Relaxed structures from a DFT study of an ordered monolayer of the thiol C12H23F3S (R-SH → RS* + H*, R = 12,12,12-trifluorododecyl, H* on a surface anion) on bare rutile SnO2(110)

They can include metastable forms, forms that only their symmetry keeps from distorting, and reference structures, such as a clean host or a free molecule. Many lattices were held, and may come from another functional. Learned potentials proposed many of the starting structures, and made any amorphous part.

A slab (12 C, 3 F, 23 H, 32 O, 1 S and 16 Sn atoms), relaxed in rev-vdW-DF2 with the first 24 atoms held:
87
Lattice="-6.4663 3.6658 0 -5.2423 -3.6658 0 0 0 48" pbc="T T F"
O -7.167 -0.917 1
O -4.546 0.916 1
Sn -5.856 0 2.164
Sn -3.235 1.833 2.164
O -4.648 -1.729 2.285
O -9.686 -0.105 2.286
O -2.027 0.104 2.285
O -7.065 1.728 2.286
Sn -2.623 -1.833 2.57
Sn -0.002 0 2.57
O -7.167 -0.917 3.616
O -4.546 0.916 3.616
O -2.624 -1.833 4.556
O -0.003 0 4.556
Sn -7.167 -0.917 5.634
Sn -4.546 0.916 5.634
O -5.103 -1.077 5.745
O -9.231 -0.756 5.744
O -2.482 0.756 5.745
O -6.61 1.077 5.744
Sn -3.934 -2.749 5.898
Sn -1.313 -0.916 5.898
O -2.623 -1.833 7.166
O -0.002 0 7.166
O -7.158 -0.933 7.764
O -4.524 0.885 7.763
Sn -8.451 -1.835 9.079
O -9.646 -0.168 9.148
Sn -5.866 -0.025 9.075
O -7.02 1.671 9.149
O -4.678 -1.697 9.224
O -2.045 0.143 9.223
Sn -9.077 1.815 9.245
Sn -6.454 3.646 9.28
O -4.563 0.936 10.36
O -7.178 -0.897 10.501
O -9.02 1.726 11.278
O -6.417 3.594 11.362
Sn -4.515 0.866 12.339
O -5.058 -1.075 12.547
O -2.498 0.707 12.485
O -9.248 -0.868 12.725
Sn -7.155 -0.947 12.662
Sn -10.337 0.897 12.693
O -6.505 1.05 12.714
Sn -7.783 2.682 12.691
O -5.265 -3.639 14.023
O -9.06 1.79 13.961
H -5.756 -2.921 14.558
H -3.67 1.158 14.837
S -6.848 -1.246 15.133
C -3.174 1.647 15.695
H -5.975 1.773 15.696
H -9.471 -0.13 15.764
C -9.355 -1.038 16.382
H -2.886 0.825 16.368
H -8.279 2.294 16.634
C -5.478 1.996 16.659
H -5.202 -3.428 17.056
H -5.349 1.022 17.166
H -8.887 -0.707 17.328
C -6.386 2.889 17.502
H -4.094 -0.993 17.632
C -7.805 2.338 17.635
H -7.754 1.287 17.981
H -2.193 0.545 18.311
H -5.945 3.019 18.51
C -2.212 -0.525 18.599
C -3.658 -1.015 18.652
H -6.42 -0.738 18.676
H -3.674 -2.077 18.959
H -4.569 0.849 19.277
H -1.773 -0.563 19.614
H -8.741 -0.339 19.631
C -4.541 -0.209 19.604
C -5.966 -0.75 19.688
H -5.934 -1.811 19.999
H -6.848 1.106 20.392
C -8.291 -0.491 20.628
H -4.091 -0.212 20.613
C -6.855 0.034 20.655
H -8.317 -1.574 20.836
F -10.517 -0.221 21.434
F -9.194 1.531 21.546
C -9.209 0.161 21.628
H -6.448 -0.042 21.678
F -8.89 -0.157 22.916

A slab (12 C, 3 F, 23 H, 32 O, 1 S and 16 Sn atoms), relaxed in rev-vdW-DF2 with the first 24 atoms held:
87
Lattice="5.2423 3.6658 0 -3.8451 5.4987 0 0 0 48" pbc="T T F"
O 0.697 4.582 1
O 3.318 6.415 1
Sn -0.614 3.666 2.164
Sn 2.007 5.498 2.164
O 0.594 1.937 2.285
O 3.216 3.77 2.285
O -1.823 5.394 2.286
O 0.799 7.226 2.286
Sn 2.619 1.833 2.57
Sn 5.24 3.666 2.57
O 0.697 4.582 3.616
O 3.318 6.415 3.616
O 2.619 1.833 4.556
O 5.24 3.666 4.556
Sn 0.696 4.582 5.634
Sn 3.317 6.415 5.634
O 0.139 2.589 5.745
O 2.76 4.421 5.745
O -1.367 4.743 5.744
O 1.254 6.576 5.744
Sn 1.308 0.917 5.898
Sn 3.93 2.749 5.898
O 2.619 1.833 7.166
O 5.24 3.666 7.166
O 0.687 4.592 7.766
O 3.308 6.43 7.762
Sn -0.636 3.659 9.082
Sn 2.021 5.514 9.077
Sn 2.612 1.843 9.239
O 0.548 1.982 9.175
O 3.189 3.828 9.165
O -1.799 5.348 9.212
O 0.833 7.186 9.211
Sn 5.235 3.67 9.289
O 0.714 4.559 10.372
O 3.319 6.407 10.493
O 2.584 1.889 11.267
O 5.207 3.698 11.384
Sn 0.698 4.583 12.362
O -1.32 4.766 12.516
Sn -1.94 2.775 12.643
O 2.709 4.438 12.64
O 1.212 6.54 12.585
Sn 1.343 0.954 12.676
O 0.14 2.642 12.673
Sn 3.869 2.733 12.703
O 2.601 1.829 13.968
O -3.829 5.483 14.035
H -3.342 4.813 14.61
H -0.024 5.072 14.916
S 3.028 6.604 15.121
H 0.169 2.507 15.227
C -0.517 3.141 15.807
C -0.008 4.575 15.911
H -0.301 7.355 16.026
H 1.053 4.538 16.22
H -1.861 5.488 16.561
H -0.589 2.698 16.816
C -0.802 5.448 16.885
C -0.267 6.873 17.02
H 3.147 4.136 17.078
H 0.795 6.844 17.328
H 1.709 2.191 17.739
H -0.799 4.951 17.876
C 2.783 2.218 18.014
C 3.245 3.674 18.081
H 2.682 6.459 18.213
H 4.327 3.707 18.324
H 1.387 4.437 18.893
H -1 7.265 19.022
C 2.471 4.498 19.112
C 2.893 5.966 19.182
H -1.256 2.361 19.331
H -2.801 5.057 19.484
H 2.596 4.037 20.111
H 1.095 6.697 20.149
C 2.19 6.73 20.306
C -2.595 4.519 20.427
H -1.501 4.549 20.579
F 0.689 1.94 20.661
H 2.378 6.21 21.265
H 4.702 3.407 21.45
C -3.291 5.234 21.588
C 0.982 1.168 21.76
F -1.51 6.794 21.964
H -3.083 4.722 22.542
F 0.366 1.765 22.825
